Computed values

r2SCAN meta-GGA predicts that In4B2N4AsP (Cm) has a D_calc of 6.111 g/cm3, an avg. NN distance rNN of 1.857 Å, a lattice parameter a of 6.242 Å, a b lattice parameter of 9.711 Å, a unit cell dimension c of 6.240 Å and a cell angle beta (conventional cell) of 112.5 degrees.